Crystal, Space group, Functional, Remark, Magnetic moment [μ_B/atom]
S5 Si2, "P1̄, triclinic", r2SCAN+rVV10, -, 0.00
B2 O6 Sc1 Y1, "R3̄, rhombohedral", r²SCAN, -, 0.00
Ba3 In1 P4 W1, "P2₁/c, monoclinic", r²SCAN, -, 0.00
Bi3 Ga1 Te6, "P2₁/c, monoclinic", r²SCAN, -, 0.00
C3 Ca2 Mn2, "C2/m, monoclinic", r²SCAN, -, 0.00
Al1 Bi2 Ge5, "P6₃/mmc, hexagonal", r2SCAN+rVV10, -, 0.00
Ag2 Hf1 O5 Ti1, "I4/mmm, tetragonal", r²SCAN, -, 0.00
Hf2S5, C2/m, r2SCAN+rVV10, -, 0.00
NiZnAsBr, Pm, r2SCAN+rVV10, -, 0.00
Co12 Pt1 Rh3, "Imm2, orthorhombic", r²SCAN, -, 1.59
Bi1 O5 Sc1 Sn1, "P2₁2₁2₁, orthorhombic", r2SCAN+rVV10, -, 0.00
Co3 V5 Y1, "P3̄m1, trigonal", r²SCAN, the magnetic order is undecided, 0.30
O2 Sb1 Ti1, "P3̄m1, trigonal", r2SCAN+U+rVV10, -, 0.00
Cd2 H2 Ni1 O4, "R3̄m, rhombohedral", r²SCAN, -, 0.00
TaSe, Pnma, r2SCAN+rVV10, -, 0.00
NaMgHf3N5, Cm, r²SCAN, -, 0.00